Calculations on the etch step *Nb + *Br → NbBr(g) (the Nb is an adatom, and takes Br from the terrace) on Nb(110) at a terrace loading of 0.8 Br/nm² (simulation cell with a 1.23 nm² cross-section parallel to the surface) with rev-vdW-DF2//r²SCAN+rVV10 (remark: not checked against measurements; its electronic state is in doubt; the open-shell product is less sure) yield a ΔEr for forming the separated products of 6.14 eV and a reaction energy of the product desorption step of 5.99 eV.
With RPBE//rev-vdW-DF2, we obtain for CH2NH* dissociation to CH2* + NH* on Si-terminated MoSi2(112) (tetragonal phase) (remark: not checked against measurements) a reaction energy for separately adsorbed reactants and products of -0.49 eV.
Calculations on the reaction SiHN(CH3)2* → N(CH3)2* + SiH* on Si-terminated Mo5Si3(110) with optB88-vdW//rev-vdW-DF2 (remark: not checked against measurements) yield a reaction energy for separately adsorbed reactants and products of -0.33 eV.
With optB88-vdW//rev-vdW-DF2, we obtain for Al(CH3)3F* + MoO2F* → Al(CH3)2F* + MoO2(CH3)F* on Mo(110) (remark: this method puts whole depositions too far uphill; a pose with a barely broken bond is lower) a reaction energy for separately adsorbed reactants and products of -0.47 eV.
Calculations on the dissociation of adsorbed CH3CH2CH2 into adsorbed CH3CH2CH and H on Rh(211) with optB88-vdW//rev-vdW-DF2 (remark: not checked against measurements) yield a reaction energy for separately adsorbed reactants and products of -0.19 eV.
With r²SCAN+rVV10//rev-vdW-DF2, we obtain for the surface step CoCl2* + SiI3* → CoCl* + SiClI3* on the silicon-terminated (111) face of CoSi2 (remark: this method puts whole depositions too far uphill) a reaction energy for separately adsorbed reactants and products of 1.18 eV.
With r²SCAN+rVV10//rev-vdW-DF2, we obtain for decomposition of P2* to 2 P* on Si-terminated NbSi2(10-12) (remark: not checked against measurements; the surface itself rearranges) a reaction energy for separately adsorbed reactants and products of -0.14 eV.
Calculations on the Langmuir–Hinshelwood step NH3* + O* → NH2* + OH* on the Al-terminated (110) face of γ-TiAl with RPBE//rev-vdW-DF2 (remark: not checked against measurements) yield a reaction energy for separately adsorbed reactants and products of 0.59 eV.
Calculations on the reaction CH3CH2C(O)CHCCHCHCH* → CH3CHC(O)CHCCHCHCH* + H* on Ru(0001) with rev-vdW-DF2 (remark: not checked against measurements) yield a reaction energy for separately adsorbed reactants and products of -0.59 eV.
With RPBE//rev-vdW-DF2, we obtain for the reaction AlH3Cl* → AlH3* + Cl* on Al-terminated Al3Ta(110) (remark: this method puts whole depositions too far uphill) a reaction energy for separately adsorbed reactants and products of -0.10 eV.
Calculations on the reaction H2 → H* + H* (on the surface's metal atoms) on Cu(100), with half a layer of Cl in fourfold hollows (c(2×2)) (cell footprint 1.01 nm²) with r²SCAN+rVV10 (remark: not checked against measurements) yield a reaction energy with the products still adsorbed and the surface annealed, referenced to the separated reactants of 0.03 eV.
Calculations on the reaction Mo(NH3)(Cp)* → Mo(NH2)(Cp)* + H* on Mo/N-terminated β-Mo2N(001) with optB88-vdW//rev-vdW-DF2 (remark: this method puts whole depositions too far uphill) yield a reaction energy for separately adsorbed reactants and products of -1.31 eV.
With optB88-vdW//r²SCAN+rVV10, we obtain for the reaction Mo(CO)6 → Mo(CO)5* + CO at a full inhibitor layer of 1,3-dimethylimidazol-2-ylidene (bound by IMe + H* → C5H9N2*; 0.7 per nm²) on amorphous SiO2 with 4.1 OH per nm² (1.45 nm² cell) (remark: not checked against measurements; one patch of a glass that a learned potential made; the slab has a lower form) an energy change of reaction from isolated reactants to adsorbed products of -0.45 eV and a reaction energy to the fully separated products, referenced to the separated reactants of -0.17 eV.
Calculations on the reaction Si-H + CH3OH → Si-OCH3 + H2 of one molecule with one Si-H bond in amorphous SiN:H containing 20 at.% hydrogen (modeled as Si44N62H26) (one 1.47 Å bond sampled as typical, leaving H initially bonded to 1 Si, attacked Si lying 1.47 Å from its H neighbour and 1.69, 1.70 and 1.71 Å from its three N neighbours) with rev-vdW-DF2 on r²SCAN+rVV10 geometries (remark: the same calculation in r2SCAN+rVV10 missed its lab check on reaction energies; the glass is a bond-switching model) yield a ΔEr (free gas + empty glass → reacted glass + free gaseous byproduct, < 0 if favorable) of -0.30 eV.
With rev-vdW-DF2, we obtain for SiI2 loss from the ring (cyclo[CH(SiI2)CHCHCHCH]* → (Cp)* + SiI2*) on the Si-terminated (011) face of IrSi with axes b < a < c (remark: not checked against measurements) a reaction energy for separately adsorbed reactants and products of 0.35 eV.
Calculations on the etch step CCl4(g) → CCl (on 3 Si) + 3 Cl (each on 1 Si), with the surface's Si-Si parted (CCl4 breaking its C-Cl bond) on clean Si(100)-p(2×2) with buckled dimers (simulation cell with a 1.18 nm² cross-section parallel to the surface) with HSE06-D3(BJ)//r²SCAN+rVV10 (remark: not checked against measurements) yield an energy of reaction, separated reactants to product of -6.12 eV.
Calculations on Sc(CH3CH(CH2)CH3)Br2(ad) → ScBr2(ad) + CH3CH(CH2)CH3(ad) on Al3Sc(111) (Al/Sc termination) with rev-vdW-DF2 (remark: this method puts whole depositions too far uphill) yield a reaction energy for separately adsorbed reactants and products of 0.17 eV.
Calculations on the reaction O3* → O2* + O* on Ir(211) with RPBE//rev-vdW-DF2 (remark: not checked against measurements; a stray imaginary mode, so a lower structure may lie near) yield a reaction energy for separately adsorbed reactants and products of -2.81 eV.
Calculations on the reaction O-H* + MoCl5 → O-MoCl4* + HCl at a full inhibitor layer of 3-hexyne (bound by hexyne + H* → C6H11*; 2.7 per nm²), less one molecule per cell, on a-TiO2 with an OH site density of 4.1 sites/nm² (cell footprint 1.46 nm²) with r²SCAN+rVV10 (remark: not checked against measurements; one patch of a glass that a learned potential made) yield an energy change of reaction from isolated reactants to adsorbed products of -0.87 eV.
With optB88-vdW//r²SCAN+rVV10, we obtain for the reaction MoO2Cl2 → MoO2Cl* + Cl* at a full inhibitor layer of 3-hexyne (bound by hexyne → C6H9* + ½ H2; 3.4 per nm²) on clean (110) facet of W (cell footprint 1.48 nm²) (remark: not checked against measurements) an energy change of reaction from isolated reactants to adsorbed products of -1.34 eV.
With RPBE//rev-vdW-DF2, we obtain for Ti(CH3CH(CH2)CH3)(CH3)Cl2(ad) → Ti(CH3)Cl2(ad) + CH3CH(CH2)CH3(ad) on Al3Ti(110) (Al-terminated) (remark: this method puts whole depositions too far uphill) a reaction energy for separately adsorbed reactants and products of -0.11 eV.
Calculations on the reaction Ir(acac)3* → Ir(CH3C(O)CHC(CH2)O)(acac)2* + H* on Al/Ir-terminated IrAl(110) (acac: acetylacetonate) with optB88-vdW//rev-vdW-DF2 (remark: this method puts whole depositions too far uphill) yield a reaction energy for separately adsorbed reactants and products of -1.41 eV.
Calculations on SiH2F* dissociation to SiH2* + F* on Ni-terminated δ-Ni2Si(100) (cell axes ordered b < a < c) with rev-vdW-DF2 (remark: not checked against measurements) yield a reaction energy for separately adsorbed reactants and products of 0.95 eV.
With HSE06-D3(BJ)//r²SCAN+rVV10, we obtain for the reaction SiH2* → Si* + H2(g) (elimination from an adsorbed fragment; the group's H leaves with one of its own H atoms) bridging the two atoms of one dimer (Ge and Ge) on Ge-terminated Si(001)-(2×1), clean apart from the reaction site, with Ge as the top atomic layer (cell cross-section 2.36 nm² parallel to the surface) (remark: not checked against measurements) a ΔE to the non-interacting products (reaction energy) of 1.57 eV, a surface reaction energy excluding product desorption of 1.46 eV and an E_des (product) of 0.11 eV.